Computed values

compound & space group & lab value & method & formation energy [eV atom⁻¹] \\
\hline
Cs3AgP4O12 & P1, No. 1 & - & DFT-r2SCAN & -2.3 \\
HfTiSn & P63/mmc & - & DFT-r2SCAN & -0.4 \\
Tl2GeI4 & Pbam, No. 55 & - & r²SCAN+rVV10 & -0.5 \\
Rb4Au7Sn2 & R-3m, No. 166 & - & DFT-r2SCAN & -0.4 \\
half-Heusler ZrNiGe & - & - & DFT-r2SCAN & -0.9 \\
indium(III) nitride (InN) & - & formation enthalpy -4.8 kcal/mol (298 K) & DFT-HSE06 & 0.1 \\
TlTaSe2 & P6_3/mmc, No. 194 & - & DFT-r2SCAN & -0.8 \\
NaTlHPO3 & C2, No. 5 & - & r²SCAN+rVV10 & -1.7 \\
strontium orthogermanate (Sr2GeO4) & Pna2_1, No. 33 & - & DFT-r2SCAN & -2.7 \\
yttrium(III) sulfide (Y2S3) & C2/m, No. 12 & Y2S3 (P21/m): formation enthalpy -1180 kJ/mol (298 K) & DFT-r2SCAN & -2.4 \\
Lu3In2Ga7O18 & Cm, No. 8 & - & DFT-r2SCAN & -2.5 \\
cesium hexafluorohafnate (Cs2HfF6) & P-3m1, No. 164 & - & DFT-r2SCAN & -3.7 \\
SrAsBr & P4mm, No. 99 & - & r²SCAN+rVV10 & -1.7 \\
ScMoTcOs & F-43m, No. 216 & - & DFT-r2SCAN & -0.3 \\
Y2RuRhI & P6_3mc, No. 186 & - & r²SCAN+rVV10 & -0.7 \\
Na3AgIn2 & Fd-3m & - & DFT-r2SCAN & -0.2 \\